formula; space group; case; functional; result
P2SSe2; R-3m; using the As2SSe2 cell parameters; HSE06+D3; "mean distance to the nearest neighbour 2.545 Å; mean distance from the P site to its 6 nearest neighbours 2.566 Å"
ZrPtPb; F-43m; using the ZrPtSn cell parameters; r²SCAN; "mean distance to the nearest neighbour 2.763 Å; mean distance from the Pb site to its 4 nearest neighbours 2.763 Å"
tungsten diphosphide; Cmc2_1; applied [010]–[100] shear of +6.75%; r²SCAN; "mean distance to the nearest neighbour 2.250 Å; shortest distance from W to its first shell of neighbours 2.437 Å; longest distance from W to its first shell of neighbours 2.538 Å"
GeSb2Se4; R-3m; ε = -2.25% along [0001], all other strain components zero; r2SCAN+rVV10; "mean distance to the nearest neighbour 2.786 Å; shortest distance from Se to its first shell of neighbours 2.779 Å; longest distance from Se to its first shell of neighbours 2.983 Å"
Pt3Si2; R-3m; using the Co3Si2 cell parameters; r²SCAN; "mean distance to the nearest neighbour 2.278 Å; mean distance from the Pt site to its 11 nearest neighbours 2.508 Å"
Cd6SeS3Te2; C2; applied [100]–[010] shear of +1.2%; HSE06; "mean distance to the nearest neighbour 2.619 Å; shortest distance from S to its first shell of neighbours 2.571 Å; longest distance from S to its first shell of neighbours 2.592 Å"
ordered YHf0.5Ti1.5Ir2; C222; ε = +1.6% along [100], all other strain components zero; r²SCAN; "mean distance to the nearest neighbour 2.693 Å; shortest distance from Hf to its first shell of neighbours 2.626 Å; longest distance from Hf to its first shell of neighbours 2.626 Å"
ordered In0.75Ga0.25As; P-43m; using the In3GaSb4 cell parameters; r²SCAN; "mean distance to the nearest neighbour 2.746 Å; mean distance from the As site to its 4 nearest neighbours 2.795 Å"
In2ZrF6; C2/m; ε = +2% along [100], all other strain components zero; r²SCAN; "mean distance to the nearest neighbour 2.127 Å; shortest distance from In to its first shell of neighbours 2.510 Å; longest distance from In to its first shell of neighbours 2.582 Å"
V2MoO8; Cmm2; +2% uniaxial strain along [100], other dimensions held; r²SCAN; "mean distance to the nearest neighbour 1.728 Å; shortest distance from Mo to its first shell of neighbours 1.693 Å; longest distance from Mo to its first shell of neighbours 1.906 Å"
LaZrCu2Sb2; P-3m1; using the LaZrPd2Sb2 cell parameters; r²SCAN; "mean distance to the nearest neighbour 2.835 Å; mean distance from the Cu site to its 7 nearest neighbours 2.836 Å"
ZnScSe2; R-3m; using the MgScSe2 cell parameters; r²SCAN; "mean distance to the nearest neighbour 2.734 Å; mean distance from the Zn site to its 6 nearest neighbours 2.744 Å"
Ru2Pt; P-62m; using the Ru2Ni cell parameters; r²SCAN; "mean distance to the nearest neighbour 2.572 Å; mean distance from the Pt site to its 12 nearest neighbours 2.616 Å"
InGa2Al3P6; Pmm2; using the InGa2Al3As6 cell parameters; r²SCAN; "mean distance to the nearest neighbour 2.465 Å; mean distance from the P site to its 4 nearest neighbours 2.489 Å"
SrCaAu2P2; P-3m1; on the lattice of SrCaAg2P2; r²SCAN; "mean distance to the nearest neighbour 2.749 Å; mean distance from the Au site to its 3 nearest neighbours 2.520 Å"
AgPbF6; P-1; on the lattice of AgSnF6; PBEsol; "mean distance to the nearest neighbour 2.061 Å; mean distance from the Pb site to its 6 nearest neighbours 2.097 Å"